## isolated system of one neutral fluorine atom and one neutral strontium atom, lowest electronic state found, relative to the separate atoms
scalar-relativistic CCSD(T) results
remark: not checked against measurements
interaction energy (0.15 Å apart): 11267.3 eV
interaction energy (0.2 Å apart): 6609.9 eV
interaction energy (0.25 Å apart): 4196.3 eV
interaction energy (0.3 Å apart): 2758.1 eV
interaction energy (0.35 Å apart): 1877.7 eV
interaction energy (0.4 Å apart): 1323.2 eV